[r2SCAN+rVV10//rev-vdW-DF2] the reaction SiH3CH3* → CH3* + SiH3* on Ru/Si-terminated CsCl-type RuSi(110) precovered with 2.1 tmm per nm², 0.97 nm² cell, tmm: trimethylenemethane (remark: the same calculation in rev-vdW-DF2 missed its lab check on clean surfaces' barriers; it may split as it lands; the surface itself rearranges): activation barrier from the adsorbed reactant = 2.17 eV
[rev-vdW-DF2] an adlayer of BH on Rh(100), 1.16 nm² cell: work function (7.7 per nm²) = 5.56 eV, mean Bader charge per adsorbate (7.7 per nm²) = 0.13 e, work function (10.3 per nm²) = 5.72 eV, mean Bader charge per adsorbate (10.3 per nm²) = 0.16 e, work function (13.8 per nm²) = 6.11 eV, mean Bader charge per adsorbate (13.8 per nm²) = 0.18 e
[r2SCAN+rVV10] Zn adatom on free-standing 1H-WSe2 monolayer with a WSe_6 vacancy, one W removed with all six nearest Se, adsorption site, 74-atom periodic sheet: highest filled level relative to the vacuum (on the atom's side) = -5.28 eV, lowest empty level relative to the vacuum (on the atom's side) = -5.11 eV
[rev-vdW-DF2//r2SCAN+rVV10] otherwise clean GaP(001)-2×4, mixed-dimer model, reaction AsH3(g) + Cl* → AsH2* + HCl(g) (exchange with a surface group; the molecule's H atom bonds to the surface group's Cl atom, and the rest of the molecule stays on the surface) at a surface Ga atom, one P neighbour carrying H, 2.36 nm² slab cell (remark: not checked against measurements; includes a rearrangement of the surface; that state lies past the path's highest saddle): adsorption energy before reaction (negative if bound) = -0.73 eV
[DD-PBE0 on HSE06 geometries] HfO2 (hafnium oxide) (space group Pca21, no. 29), H interstitial complexed with Ti substituting for Hf, charge +2, spin 1/2, about C1 symmetry, nucleus: O with 1 Ti at 1.89 Å and 2 Hf at 2.23 to 2.55 Å, 2.23 Å from the atom with the most spin (remark: the electron may be partly the host's own): isotropic ¹⁷O hyperfine coupling a = -47.8 MHz, axial ¹⁷O hyperfine coupling b (A∥ = a + 2b) = -71.9 MHz, quadrupole coupling eQVzz/h of ¹⁷O = -6.60 MHz, net spin on the atom (in its Voronoi cell) = 0.454 electrons
[ωB97X-D3(BJ)] exit-channel complex of the gas-phase Ga(CH3)2F + Al(CH3)3 → Ga(CH3)3 + Al(CH3)2F ligand exchange, in the singlet electronic state: entropy at 298 K and 1 bar relative to the separated reactants = -185.8 J/(mol K), total Hirshfeld charge on the first reactant's atoms = -0.03 e
[harmonic transition-state theory on r2SCAN+rVV10//rev-vdW-DF2] reaction Pt(CH3)3(Cp)* → Pt(cyclo[CCHCHCHCH])(CH3)3* + H* on Si-terminated PtSi(011) (axes b < a < c) precovered with 5.7 Cl per nm², slab area 1.58 × 10⁻¹⁴ cm² per cell (remark: the same calculation in rev-vdW-DF2 missed its lab check on clean surfaces' barriers; the surface itself rearranges; the layer rearranges into a higher form than its reference, and a lower one may exist; may be too fast, as any rise to the separated fragments isn't counted): log10 of the forward rate constant in s⁻¹ (200 °C) = -1.0, log10 of the forward rate constant in s⁻¹ (300 °C) = 1.2, log10 of the forward rate constant in s⁻¹ (400 °C) = 2.8, log10 of the reaction probability per collision from the gas (300 °C, if the layer doesn't block it) = -12.7
[HSE06] hexagonal La2O3 (space group P-3m1), Hf on La's site next to Hf on La's site, charge +1, spin 1/2, about C1 symmetry, nucleus: O with 1 Hf at 2.02 Å and 3 La at 2.46 to 2.72 Å, part of the defect, 2.02 Å from the atom with the most spin (remark: this charge is never the stable one): isotropic ¹⁷O hyperfine coupling a = -9.32 MHz, axial ¹⁷O hyperfine coupling b (A∥ = a + 2b) = -1.05 MHz, quadrupole coupling eQVzz/h of ¹⁷O = 0.93 MHz, field-gradient asymmetry η = 0.64, net spin on the atom (in its Voronoi cell) = 0.009 electrons, net s spin on the atom (in its PAW sphere) = 0.001 electrons
[TASK on r2SCAN+rVV10 geometries] W/o-HfO2/W stack in short circuit ((001)-oriented Pca2_1 film, (110)-oriented metal), 8 cation planes thick, bcc W strained to fit the film, abrupt single-domain model, polarization counted from cubic fluorite, with 1/2 O added and 1/2 H added for each outermost cation at its top interface, polarized away from the top interface (remark: not checked against measurements): shift of the top interface's electron barrier from the stoichiometric interface's = 0.24 eV
[PBEsol on HSE06 geometries] wurtzite AlN (space group P63mc), B on Al's site next to Y on Al's site, charge -1, spin 1/2, about Cs symmetry, nucleus: Al with 4 N at 1.88 to 1.92 Å and 1 B at 2.39 Å, 2.39 Å from the atom with the most spin, mean of 2 alike: net spin on the atom (in its Voronoi cell) = 0.071 electrons
[r2SCAN+rVV10 with HSE06 band edges] BiSbTe3 (space group P2/m, no. 10), Ru substituting for Bi, ordered alloy, elemental reference states for all atomic chemical potentials (remark: an unsure finite-size correction; not checked against measurements): formation energy with Fermi level in mid gap = 0.98 eV, most stable charge with Fermi level in mid gap = -1 e
[ωB97M-V/SMD//B3LYP-D4] the aqueous cleavage of the Ge-O bond of Ge(OH)3-OSiH3 (a cluster model of SiGe's oxide) by water, 1 further explicit water, in pure water, associative path (remark: this method missed its lab check): gas-phase electronic part of the Gibbs energy barrier at 25 °C = 20.3 kJ/mol, continuum solvation part of the Gibbs energy barrier at 25 °C = 3.1 kJ/mol, zero-point part of the Gibbs energy barrier at 25 °C = 7.6 kJ/mol, thermal enthalpy part of the Gibbs energy barrier at 25 °C = -8.0 kJ/mol, entropic (-TΔS) part of the Gibbs energy barrier at 25 °C = 56.0 kJ/mol
[r2SCAN-D4/SMD//B3LYP-D4] oxidation by aqueous ClO⁻ of the Ge–Ge bond in germanium modeled as a GeH2(OH)–GeH3 cluster, 1 M etchant, +3 explicit H2O, multi-step oxidation (remark: this method missed its lab check; the change with temperature is unreliable; only the oxidant's O transfer was searched, and its Cl transfer may be much faster; ωB97M-V's barriers for Ge and SiGe are far above those from measured etch rates): log10 of the Eyring rate per bond in s⁻¹ (80 °C, 1 mol/L of etchant) = 3.7
[r²SCAN] amorphous Ga-Zn oxide (Ga:Zn = 1:1), O atom (bonded to 1 Ga and 3 Zn; 2.83 Å from the defect) at an O vacancy holding two H (charge +2; as one H on metal and a hydroxyl; the missing O was bonded to 2 Ga and 1 Zn; nearest metals Ga at 1.5 Å, Zn at 2.4 Å, Ga at 2.5 Å, Zn at 3.1 Å and Zn at 3.3 Å) (remark: not checked against measurements; a learned potential made the glass; without the cell's charged background, about 0.2 eV higher per unit of positive charge; with the core hole its sign may differ): initial-state O 1s binding-energy shift (relative to its element's mean in the defect-free film) = 0.56 eV, initial-state O 1s binding-energy shift (relative to the same atom without the defect) = 0.17 eV
[rev-vdW-DF2] amorphous Si2N2O slab bearing 1.7 NH2, 3.4 OH and 3.4 NH per square nanometer of surface, band of the O-H stretch of weakly hydrogen-bonded OH bonded to Si (one mode per cell), computational cell 1.2 nm² in area (remark: such values missed their lab check in r2SCAN+rVV10; one small patch, and a learned potential made the glass): harmonic wavenumber = 3576 cm-1
[DD-PBE0 on HSE06 geometries] c-BN, vanadium substituting for B, charge -1, spin 3/2, about C3v symmetry, nucleus: N with 3 B at 1.50 Å and 1 V at 1.85 Å, 1.85 Å from the atom with the most spin: isotropic ¹⁴N hyperfine coupling a = -1.99 MHz, axial ¹⁴N hyperfine coupling b (A∥ = a + 2b) = 0.64 MHz, quadrupole coupling eQVzz/h of ¹⁴N = -3.46 MHz, net spin on the atom (in its Voronoi cell) = 0.047 electrons
[r²SCAN] amorphous In-Ga-O with In:Ga = 1:2, In atom (bonded to 6 O; 3.77 Å from the defect) at an O vacancy holding one H (charge +1; as H on metal; the missing O was bonded to 1 In and 3 Ga; nearest metals Ga at 1.9 Å, Ga at 1.9 Å, Ga at 2.4 Å, In at 2.7 Å and Ga at 3.2 Å) (remark: such values missed their lab check, which had only other elements; a learned potential made the glass): quadrupole coupling C_Q of ¹¹⁵In = -108 MHz, field-gradient asymmetry η = 0.78
[DD-PBE0 on r2SCAN geometries] an extra Ir atom in amorphous ZrO2, mean over cells' lowest sites (remark: not checked against measurements; a learned potential made the glass): transition level above valence band (+3/+1) = 3.03 eV, transition level above valence band (+1/-1) = 3.75 eV
[HSE06-D3(BJ)//r2SCAN+rVV10] β-Si3N4(0001) with 6.0 Cl and 6.0 NH per nm², etch step (*N)2SiCl2 + HCl(g) → (*N)SiCl3 + *NH (HCl breaking the Si-N back bond; once the site has reacted with 1 HCl; the site also has a dative bond to *NH2), 1.50 nm² cell (remark: one edge is a state of the slab's back): theoretical gap of the thin slab with its surface states (before the step) = 4.86 eV, highest occupied level of the slab (before the step, relative to vacuum) = -7.23 eV, lowest unoccupied level of the slab (before the step, relative to vacuum) = -2.37 eV
[HISS] O vacancy close to the o-Hf0.5Zr0.5O2(100)/a-SiO2 heterointerface, 0.7 Å deep in the o-phase Hf0.5Zr0.5O2, relative to interface 1 (remark: one site in one model; a lower state of another sort isn't counted; the same calculation in HSE06 missed its lab check): transition level above valence band of orthorhombic Hf0.5Zr0.5O2 (+2/+1) = 5.05 eV
[G0W0@ωB97X-D3(BJ)//ωB97X-D3(BJ)] gaseous Hf(OMe)4(py), name: tetramethoxo(pyridine)hafnium (remark: not checked against measurements): binding energy of occupied level 7 (counted from the highest, with levels of like energy grouped) = 11.3 eV, binding energy of occupied level 8 (counted from the highest, with levels of like energy grouped) = 13.4 eV, binding energy of occupied level 9 (counted from the highest, with levels of like energy grouped) = 14.1 eV, binding energy of occupied level 10 (counted from the highest, with levels of like energy grouped) = 14.2 eV, binding energy of occupied level 11 (counted from the highest, with levels of like energy grouped) = 14.4 eV, binding energy of occupied level 12 (counted from the highest, with levels of like energy grouped) = 14.7 eV
[r²SCAN] NbN (niobium nitride) (space group P-6m2, no. 187), Cl interstitial, lowest-energy site, Cl kicks out N and occupies its site, Cl coordinated by 6 Nb and 9 N, host N displaced off-lattice: vibrational energy ħω of Cl in the fixed host (lowest of three modes) = 49 meV, vibrational energy ħω of Cl in the fixed host (middle of three modes) = 51 meV, vibrational energy ħω of Cl in the fixed host (highest of three modes) = 53 meV
[r2SCAN+rVV10] Si(100)-(2×1), with one F on each dimer atom, etch step (*Si)2(*SiF)SiF + CF3(g) → (*Si)(*SiF)SiF(CF3) + *Si• (CF3• breaking the Si-Si back bond), 1.18 nm² cell (remark: its k-points omit Γ, so the gap may be too wide): theoretical gap of the thin slab with its surface states (before the step) = 1.43 eV, theoretical gap of the thin slab with its surface states (at the transition state) = 1.02 eV, theoretical gap of the thin slab with its surface states (with the products adsorbed) = 0.51 eV
[r2SCAN+rVV10] non-crystalline Al2SiO5, reaction Al-O + NH3 → Al-NH2 + H-O of one molecule with one Al-O bond, molecular precursor state at one 126° Al–O–Al bridge selected for a low transition state, bond to be broken 1.7 Å, 4 O on the attacked Al, 2 Al on the leaving O (remark: a learned potential made the glass; other bonds change too): distance from the attacked Al to the leaving O = 1.72 Å, distance from the attacked Al to the molecule's N = 3.16 Å, distance from the molecule's N to the transferred H = 1.03 Å, distance from the leaving O to the transferred H = 1.85 Å
[ωB97M-V/SMD//B3LYP-D4] hydrolytic cleavage of the silicon–oxygen bond of the SiO2 model compound Si(OH)3-OSi(OH)2F by H3O⁺ in aqueous acid, associative alternative to the lowest reaction path identified, at 1 M etchant with 3 more explicit waters (remark: this method missed its lab check; probably too high, as the hydronium must stay beside the bond): Gibbs energy barrier at 25 °C (largest rise from the reactants or any minimum reached first) = 105.9 kJ/mol
[harmonic transition-state theory on RPBE//rev-vdW-DF2] SiI2OH* → SiI2* + OH* on the Mo/Si-terminated tetragonal MoSi2(110) surface: log10 of the forward rate constant in s⁻¹ (200 °C) = 1.1, log10 of the forward rate constant in s⁻¹ (300 °C) = 3.0, log10 of the forward rate constant in s⁻¹ (400 °C) = 4.3, log10 of the backward rate constant in s⁻¹ (300 °C, per site at unit coverages) = 10.1
[r2SCAN+rVV10] GaN(10-10), with one NH2 on each top Ga and one H on each top N, band of the scissor of NH2 bonded to Ga and Hf (mixed with the scissor of NH2 bonded to Ga; one mode per cell) at the reacting site after the step N-H* + HfCl4 → N-HfCl3* + HCl, 1.0 nm² cell (remark: not checked against measurements; the product may have lower forms): infrared intensity (per cell, field normal to the surface) = 3.0 km/mol
[RPBE//rev-vdW-DF2] the reaction HCOOH* → COOH* + H* on Mo(110) precovered with 3.6 PF3 per nm², 1.12 nm² cell: activation barrier from the adsorbed reactant = 0.22 eV, reverse activation barrier from the separately adsorbed products = 0.93 eV, energy of the transition state less that on the clean surface, both relative to the gas = -0.06 eV
[HSE06-D3(BJ)//r2SCAN+rVV10] Si0.5Ge0.5(100)(2×1) with two H per dimer (one on each atom), etch step (*Ge)(*Si)SiH2 → the surface without it + SiH2(g) (SiH2 leaving; once the site has reacted with 1 H2), at the Si that starts bonded to H at 1.49, H at 1.49, Si at 2.35 and Ge at 2.39 Å, whose 2.39 Å bond breaks, whose 2.35 Å bond breaks, 1.22 nm² cell (remark: its k-points omit Γ, so the gap may be too wide; one random arrangement of the alloy): theoretical gap of the thin slab with its surface states (before the step) = 2.14 eV, highest occupied level of the slab (before the step, relative to vacuum) = -5.29 eV, lowest unoccupied level of the slab (before the step, relative to vacuum) = -3.15 eV, theoretical gap of the thin slab with its surface states (after the step, with any gaseous product gone) = 1.01 eV, highest occupied level of the slab (after the step, with any gaseous product gone, relative to vacuum) = -5.34 eV, lowest unoccupied level of the slab (after the step, with any gaseous product gone, relative to vacuum) = -4.33 eV
[PBEsol on r2SCAN geometries] Zn interstitial in a-HfO2, charge 0 e, most stable site in each amorphous cell, cell-averaged (remark: not checked against measurements; a learned potential made the glass; charge or spin leaves the guest in some cells; the glass settled further in some cells): solution energy (against bulk Zn) = 1.60 eV, solution energy (against a free Zn atom) = 0.02 eV
[RPBE//rev-vdW-DF2] decomposition of CH3C(CH3)CH3* to CH3C(CH2)CH3* + H* over silicon-terminated tetragonal WSi2(112) with preadsorbed nitrogen (7.2 atoms/nm²), slab area 1.24 × 10⁻¹⁴ cm² per cell (remark: the surface itself rearranges): activation barrier from the adsorbed reactant = 1.74 eV, reverse activation barrier from the separately adsorbed products = 1.27 eV, energy of the transition state less that on the clean surface, both relative to the gas = -0.22 eV
[r2SCAN+rVV10//rev-vdW-DF2] reaction cyclo[CH(SiCl2)CHCHCHCH]* → cyclo[CH(SiCl)CHCHCHCH]* + Cl* on Si-terminated Mo5Si3(110) (remark: not checked against measurements): reaction energy (each species adsorbed separately) = -0.40 eV